DFT results

| crystal | case | functional | remark | ¹¹⁵In quadrupolar coupling constant C_Q [MHz] |
|---|---|---|---|---|
| amorphous InGaZnO₄ quenched at 270 K/ps | In atom (bonded to 6 O at 2.08 to 2.35 Å), defect-free, quenched sample 2 | HSE06 on r2SCAN geometries | such values missed their lab check, which had only other elements; a learned potential made the glass | 124 |